{"compound": "Po2Bi2S", "space_group": "R-3m", "system": "sheet, 2 layers", "method": "rev-vdW-DF2", "ionization potential [eV]": 5.01}
{"compound": "Zn₂SnSiN₄", "space_group": "Pmn2₁", "system": "(010) slab, 11.2 Å thick", "method": "DFT-r2SCAN", "electron affinity [eV]": 3.85}
{"compound": "Mg₂CdZnO₄", "space_group": "I4̄2m", "system": "(100) slab, 9.4 Å thick", "method": "DFT-HSE06", "theoretical band gap [eV]": 0.94}
{"compound": "NbIr", "space_group": "P4/mmm", "system": "(101) slab, 4.6 Å thick", "method": "r2SCAN+SOC", "remark": "doubtful: the cells may differ in a second way, such as a distortion that only some of them made, so their differences needn't come from the stated change", "density of states within about 0.2 eV of the Fermi level [states/eV per atom]": 0.823}